compound & system & theory & strain-induced change in total energy [meV atom⁻¹] & mean in-plane stress (σ$_{xx}$ + σ$_{yy}$)/2 (negative in compression) [N/m] \\
\hline
HfSSe & 2D sheet, +2.4% in-plane biaxial strain & MACE-MPA-0 (machine-learned potential) & 11.15 & 1.779 \\